Simulation summary

magnesium oxide, point defect Ni_Mg, charge 0, spin 1, about Oh symmetry, nucleus: Ni with 6 O at 2.11 Å, part of the defect and with the most spin by hybrid DFT (HSE06) (remark: transition-metal guests' couplings missed their lab check; much of the isotropic part may be the PAW potential's error; the orbital term is left out, and may be large) -> Fermi contact term for ⁶¹Ni 74.5 MHz
3C-SiC (F-43m), Ni on Si's site, 3C polytype, charge -1, spin 3/2, about Td symmetry, nucleus: Ni with 4 C at 1.98 Å, part of the defect and with the most spin by DD-PBE0 on HSE06 geometries (remark: transition-metal guests' couplings missed their lab check; much of the isotropic part may be the PAW potential's error; the orbital term is left out, and may be large) -> Fermi contact term for ⁶¹Ni 33.9 MHz
disilicon dinitride oxide (No. 36), point defect Ni_Si, charge 0, spin 2, about C1 symmetry, nucleus: Ni with 1 O at 1.77 Å and 3 N at 1.84 to 1.90 Å, part of the defect and with the most spin by hybrid DFT (HSE06) (remark: transition-metal guests' couplings missed their lab check; much of the isotropic part may be the PAW potential's error; the orbital term is left out, and may be large) -> Fermi contact term for ⁶¹Ni 50.7 MHz
tetragonal strontium titanate (No. 140), point defect Ni_Ti, charge -2, spin 1, about C4h symmetry, nucleus: Ni with 6 O at 2.04 Å, part of the defect and with the most spin by DD-PBE0 on HSE06 geometries (remark: transition-metal guests' couplings missed their lab check; much of the isotropic part may be the PAW potential's error; some of the distortion may be the host's own; the orbital term is left out, and may be large) -> Fermi contact term for ⁶¹Ni 70.0 MHz